DFT results

| formula | space group | case | theory | remark | result |
|---|---|---|---|---|---|
| HfZr2TiReOs3 | P4mm | - | DFT (PBEsol) | - | average volume per atom 16 Å^3/atom |
| Ca3OsN3 | Cmcm | (001) surface | DFT (r2SCAN) | - | E$_{surf}$ 0.8 J m⁻² |
| Al$_{3}$FeN$_{4}$ | P6$_{3}$mc | - | hybrid DFT (HSE06) | - | computed energy gap 3.4 eV |
| BiMgSrH | P4/nmm | - | hybrid DFT (HSE06) | with a line 99% as strong at 692 cm⁻¹ | ν (strongest IR line, HSE06) 749 1/cm |